{"compound": "InAl5P2As4", "space_group": "No. 156", "system": "+2% uniaxial strain along [1-100]", "method": "vdW-DF-C09", "calculated band gap [eV]": 0.74}
{"compound": "CaSnBi2O8 (calcium tin bismuth oxide)", "space_group": "No. 65", "method": "r²SCAN0", "calculated band gap [eV]": 1.91}